HSE06+D3(BJ) gives a W vacancy near the interface of amorphous HfO2 on monolayer WSe2 (z = 3.2 Å into the ML WSe2 from interface 1, site with 6 Se nearest neighbours) (remark: one site in one model) a net spin moment, q = -1 of 1 μ_B, a minimum Se–Se distance across the vacancy (q = -1) of 3.11 Å and a largest local magnetic moment by Hirshfeld analysis, on W, charge state -1 of 0.37 μ_B. HSE06 hybrid DFT predicts that a Ga dangling bond with three N back-bonds plus an added F atom near the interface between Si3N4 and the polar faces of Al0.25Ga0.75N (site in Al0.25Ga0.75N, distance to interface 1 = 0.6 Å, Al0.25Ga0.75N(0001) metal face next to Si3N4) (remark: one site in one model; the passivant also bonds to other atoms) has a net spin moment, q = +1 of 1 μ_B, a nearest-neighbour distance of the F atom (F–Si), q = +1 of 1.748 Å, a partial charge of the fluorine atom from intrinsic atomic orbitals, charge state +1 of -0.48 e and a largest local magnetic moment by Hirshfeld analysis, on N, charge state +1 of 0.45 μ_B. HSE06 hybrid DFT gives H interstitial near the Ge(001) interface with SiO2 (4.2 Å into Ge, measured from interface 2, 2 Ge bonds (q = +1), 1 Ge bonds (q = -1)) (remark: one site in one model; its depth differs with its charge) a net spin moment, q = -1 of 0.00 μ_B, a nearest-neighbour distance of the H atom (H–Ge), q = -1 of 1.547 Å and a partial charge of the hydrogen atom from intrinsic atomic orbitals, charge state -1 of -0.05 e. HSE06 hybrid DFT predicts that a Ga vacancy near the SiO2/GaN interface, polar faces (6.0 Å inside GaN from its Ga-polar (0001) interface with SiO2 (interface 1), bonded to 4 N) (remark: one site in one model; the defect moves or rebonds away from this site) has a net spin moment, q = +3 of 0.00 μ_B and a minimum N–N distance across the vacancy (q = +3) of 1.52 Å. rev-vdW-DF2 on r²SCAN+rVV10 geometries predicts that one H atom on free-standing graphene with a six-atom hole (one ring) whose 6 rim atoms each carry one H (at the saddle point for passage through the sheet) (remark: changing places with one of the sheet's atoms may be far easier; changing places with one of the sheet's atoms is probably far easier) has a total magnetic moment of 0.92 μ_B. RPBE-D3(0) on r²SCAN+rVV10 geometries predicts that one O2 molecule on free-standing graphene with a six-atom pore (one ring) (at the physisorption minimum) (remark: the molecule can also react with the sheet) has a total magnetic moment of 2 μ_B, a maximum magnitude of an atomic moment opposed to the main moment, PAW-sphere integrated of 0.52 μ_B and a magnitude of the largest atomic moment in its PAW sphere of 0.82 μ_B. HSE06 hybrid DFT predicts that a Ge vacancy near the interface of HfO2/SiO2 on Si0.75Ge0.25(001) pseudomorphically strained to Si (at 4.5 Å into Si0.75Ge0.25 off interface 4, the Si0.75Ge0.25 (001) lower face bordering SiO2, with bonds to 1 Ge and 3 Si) (remark: one site in one model) has a net spin moment, q = -2 of 0.00 μ_B and a minimum Si–Si distance across the vacancy (q = -2) of 2.60 Å. HSE06+D3(BJ) gives a Se vacancy with added F near the interface of h-BN on monolayer WSe2 (1L-WSe2 side of interface 1, defect-interface separation 1.6 Å) (remark: one site in one model) a net spin moment, q = -2 of 1 μ_B, a nearest-neighbour distance of the F atom (F–W), q = -2 of 2.189 Å, a partial charge of the fluorine atom from intrinsic atomic orbitals, charge state -2 of -0.57 e and a largest local magnetic moment by Hirshfeld analysis, on W, charge state -2 of 0.46 μ_B. HSE06 hybrid DFT gives a Si vacancy near the interface of pseudomorphic Si on Si0.75Ge0.25(001) (2.0 Å into the Si from interface 1, at a site bonded to 4 Si) (remark: one site in one model) a net spin moment, q = 0 of 0.00 μ_B and a minimum Si–Si distance across the vacancy (q = 0) of 2.90 Å. HSE06 hybrid DFT predicts that extra O atom at an interstitial site near the amorphous Al2O3/amorphous InGa3Zn2O8 interface (4.4 Å inward from interface 1 in amorphous InGa3Zn2O8, bonded to 1 In + 2 O at q = +2 and to 1 Ga + 1 In + 1 Zn at q = -2) (remark: one site in one model; its depth differs with its charge) has a net spin moment, q = +1 of 1 μ_B, a minimum bond length at the O atom (O–O bond), charge state +1 of 1.299 Å, a partial charge of the oxygen atom from intrinsic atomic orbitals, charge state +1 of -0.20 e and a largest local magnetic moment by Hirshfeld analysis, on O, charge state +1 of 0.53 μ_B. HSE06 hybrid DFT predicts that a Si vacancy near the interface of SiO2 on Si(111) (7.8 Å into the Si from interface 2, at a site bonded to 4 Si) (remark: one site in one model) has a net spin moment, q = -2 of 0.00 μ_B and a minimum Si–Si distance across the vacancy (q = -2) of 2.56 Å. HSE06 hybrid DFT predicts that a Ga dangling bond (backed by three N) with Mg in place of the Ga near the interface of Al2SiO5 on GaN(0001) (0.8 Å into the GaN from its (0001) gallium-face interface with Al2SiO5 (interface 1)) (remark: one site in one model) has a net spin moment, q = 0 of 0.00 μ_B, a nearest-neighbour distance of the Mg atom (Mg–N), q = 0 of 2.001 Å and a partial charge of the magnesium atom from intrinsic atomic orbitals, charge state 0 of 1.63 e. HSE06 hybrid DFT predicts that N-decorated O vacancy near the interface of amorphous HfO2 on amorphous SiO2 (in the amorphous HfO2, 2.0 Å away from interface 1) (remark: one site in one model) has a net spin moment, q = +1 of 0.00 μ_B, a nearest-neighbour distance of the N atom (N–O), q = +1 of 1.481 Å and a partial charge of the nitrogen atom from intrinsic atomic orbitals, charge state +1 of -0.62 e. HSE06 hybrid DFT gives a Ge dangling bond (backed by two Si and one Ge) with N in place of the Ge near the interface of SiO2 on relaxed Si0.25Ge0.75(001) (distance from interface 1 into the Si0.25Ge0.75: 1.4 Å) (remark: one site in one model) a net spin moment, q = 0 of 0.00 μ_B, a nearest-neighbour distance of the N atom (N–Si), q = 0 of 1.786 Å and a partial charge of the nitrogen atom from intrinsic atomic orbitals, charge state 0 of -0.94 e. HSE06 hybrid DFT gives regular As-As bond + 2 F, near the Al2O3/In0.5Ga0.5As(001) interface, As-terminated (interface 1 (Al2O3 on the upper As-terminated In0.5Ga0.5As(001) face), 1.2 Å into the In0.5Ga0.5As) (remark: one site in one model; the passivant doesn't stay bonded at the defect; the defect moves or rebonds away from this site) a net spin moment, q = 0 of 0.00 μ_B. HSE06 hybrid DFT predicts that an N vacancy near the interface of Si3N4 on Si(111) (3.2 Å into the amorphous Si3N4 from interface 1, at a site bonded to 3 Si) (remark: one site in one model) has a net spin moment, q = +1 of 0.00 μ_B and a minimum Si–Si distance across the vacancy (q = +1) of 2.81 Å.